an O vacancy near the interface of amorphous SiO2 on β-Ga2O3(-201), 6.1 Å into the β-Ga2O3 from interface 1, at a site bonded to 4 Ga by hybrid DFT (HSE06) (remark: one site in one model; shallow levels aren't counted) → stable charge with the Fermi level at the VBM of β-Ga2O3 2 e, stable charge with the Fermi level at the CBM of β-Ga2O3 0.00 e